{"formula": "Pb4Se3Te", "sg": "P4/mmm", "case": "(110) surface, 12.4 Å film", "xc": "PET-MAD-S 1.6 (machine-learned potential)", "surface energy [J/m^2]": 0.16}
{"formula": "monoclinic La5YSb6", "sg": "C2/m", "case": "(010) surface plane, 13.6 Å thick film", "xc": "DFT-HSE06", "remark": "doubtful: it includes the strain energy of another functional's geometry", "surface energy [J/m^2]": 0.99}